DFT results

[detailed balance with unit sticking on optB88-vdW//rev-vdW-DF2] CH₃I on the (111) surface of copper (remark: the same calculation in rev-vdW-DF2 missed its lab check on binding energies): log10 of the rate constant for desorption in s⁻¹ at 200 °C = 8.9, log10 of the rate constant for desorption in s⁻¹ at 300 °C = 9.8, log10 of the rate constant for desorption in s⁻¹ at 400 °C = 10.4
[r²SCAN+rVV10] one Ne atom on free-standing pristine monolayer 1T-PtSe2, activated complex for permeation (remark: bonds of the sheet break open; may not be converged): sheet deformation energy = 3.85 eV
[HSE06 on r²SCAN geometries] amorphous InGaZnO_x (In/Ga/Zn molar ratio 1/1/2), O atom (bonded to 1 In and 2 Ga at 1.83 to 2.11 Å), pristine structure from quench run 4 (remark: such values missed their lab check; a learned potential made the glass): ¹⁷O quadrupole coupling C_Q (eQV_zz/h) = 6.36 MHz
[optB88-vdW//r²SCAN+rVV10] clean Mo(110) surface, reaction [C6H17N2Si]* + Mo(NtBu)2(NMe2)2 → NMe2* + [C6H17N2Si]Mo(NtBu)2(NMe2)* (Mo(NtBu)2(NMe2)2 = bis(tert-butylimido)bis(dimethylamido)molybdenum) at a full inhibitor layer of bis(dimethylamino)dimethylsilane (bound by SiMe2(NMe2)2 → SiC6H17N2* + ½ H2; 2.0 per nm²), lateral cell area: 1.54 nm² (remark: not checked against measurements): reaction energy before product desorption, relative to the separated reactants = 0.75 eV
[r²SCAN on r²SCAN+rVV10 geometries] a free-standing (111) film of 3 cation layers cut from non-polar orthorhombic (Pbcn) HfO2, indexed on a 4.9 × 5.7 × 5.2 Å cell, bare (remark: not checked against measurements; it may have no barrier to the lower form; only metastable): surface energy per unit area (mean of both faces) = 1.48 J m-2, total energy relative to the bulk m-phase (P21/c) = 831.4 meV per cation, abs. face-to-face vacuum-level offset = 0.00 eV
[r²SCAN+rVV10] amorphous SiO₂ with 4.1×10¹⁴ OH/cm², tetrakis(dimethylamido)hafnium adsorbed on a full inhibitor layer of CF3COOH (bound by CF3COOH + OH* → C2O2F3* + H2O; 3.4 per nm²), less one molecule per cell,, lateral cell area: 1.45 nm² (remark: not checked against measurements; one patch of a glass that a learned potential made; the slab has a lower form): non-dissociative adsorption energy (negative if bound) = -0.70 eV
[ωB97M-V//ωB97X-D3(BJ)] gas-phase dissociation AlH(OEt)⁻ → AlH⁻ + OEt (remark: not checked against measurements; a structure keeps a stray imaginary mode): reaction energy for dissociation at 0 K = 4.39 eV
[r²SCAN on HSE06 geometries] beta-Si₃N₄, Fe incorporated on the Si sublattice, charge -1, spin 5/2, about Cs symmetry, nucleus: Si with 4 N at 1.69 to 1.75 Å, 3.11 Å from the atom with the most spin, mean of 2 alike (remark: the isotropic part lacks core polarization): ²⁹Si isotropic hf coupling (Axx + Ayy + Azz)/3 = -2.43 MHz, ²⁹Si dipolar hyperfine coupling T (A∥ = a_iso + 2T) = -0.51 MHz
[PBEsol ΔSCF on r²SCAN+rVV10 geometries] gaseous sulfur hexafluoride (SF6), F atom (bonded to S; one of 6 alike), isolated-molecule calculation: F 1s ionization potential (IP, relative to vacuum, aligned to one experimental line) = 694.80 eV, ΔBE(F 1s) vs. F bonded to H in HF(g) = 0.49 eV
[r2SCAN meta-GGA] amorphous InGaZnO_x (In/Ga/Zn molar ratio 2/1/2), O atom (bonded to 3 In; 3.17 Å from the defect) at an O vacancy (charge 0; the missing O was bonded to 2 In and 2 Zn; nearest metals Zn at 1.8 Å, In at 1.9 Å, Zn at 2.2 Å, In at 2.5 Å and In at 2.9 Å) (remark: not checked against measurements; a learned potential made the glass; it may ionize in a larger cell; with the core hole its sign may differ): O 1s binding energy shift in the initial-state approximation, relative to the O mean in the pristine film = -0.41 eV, initial-state contribution to the O 1s binding energy shift, referenced to the same atom with no defect present = 0.21 eV
[optB88-vdW//rev-vdW-DF2] the reaction CF3C(O)2CHC(CF3)O* → CHC(CF3)O* + CF3C(O)O* on Ru(0001) (remark: not checked against measurements): reaction energy for separately adsorbed reactants and products = -0.66 eV
[r²SCAN-D4//ωB97X-D3(BJ)] gas-phase EI fragmentation CH₂FCH=CH₂ + e⁻ → [H]⁺ + CH₂FCCH₂ + 2e⁻, parent molecule: 3-fluoropropene: reaction threshold energy from thermochemistry at 0 K = 17.99 eV
[HSE06-D3(BJ)//r²SCAN+rVV10] Cl-terminated Si(001)-(2×1) stepped surface whose SB step edges are rebonded, reaction SiH2(g) + Cl* → SiH2Cl* (insertion in a surface bond) at a surface Si atom that is rebonded to a step, 4.73 nm² slab cell (remark: not checked against measurements; a higher saddle may lie on the way; a structure isn't fully relaxed): ΔE‡ measured from the infinitely separated reactants = -0.71 eV
[binary-encounter-Bethe (BEB) theory on Hartree-Fock orbitals with an ωB97M-V threshold] gaseous H3PO4, name: phosphoric acid (remark: not checked against measurements): Maxwell-averaged electron ionisation rate coefficient ⟨σv⟩ at Te = 2 eV = 7.2e-17 m³/s, Maxwell-averaged electron ionisation rate coefficient ⟨σv⟩ at Te = 3 eV = 7.7e-16 m³/s, Maxwell-averaged electron ionisation rate coefficient ⟨σv⟩ at Te = 5 eV = 6.5e-15 m³/s, Maxwell-averaged electron ionisation rate coefficient ⟨σv⟩ at Te = 10 eV = 4.3e-14 m³/s
[RPBE ΔSCF on r²SCAN+rVV10 geometries] clean NiAl(110) surface, C atom (bonded to 3 H and C; one of 3 alike) of intact adsorbed tBuNH2, adsorbed at an areal density of 1.08/nm² (remark: not checked against measurements; the hole is probably overscreened in this small cell): core-level C 1s binding-energy shift (relative to C bonded to 3 H and C in gaseous tBuNH2, after adding the adsorbate-free surface's work function) = -0.54 eV
[rev-vdW-DF2] CHNH* ⟶ CH* + NH* dissociation on the mixed Ru/Si-terminated (110) facet of RuSi (CsCl type): r(C···N) of the scissile bond in the transition structure = 1.92 angstrom, absolute value of the transition-state imaginary frequency, frozen slab = 573 cm⁻¹, net Bader charge on the adsorbate in the activated complex = -1.76 e, ΔE_ZPE‡ for the forward reaction = -0.07 eV